First-principles data

DFT-PBEsol run on K-Cd-Sn compound K2CdSn in #63, point defect V_Cd^{0}, 32 atoms per supercell finished: calculated gap between filled and empty levels = 0.000 eV